We ran HISS on a Cu₃Ge(111) slab (Pm3̄m) (14.8 Å film) and found that its average DOS within approximately ±0.2 eV of the Fermi level is 0.233 states/eV per atom.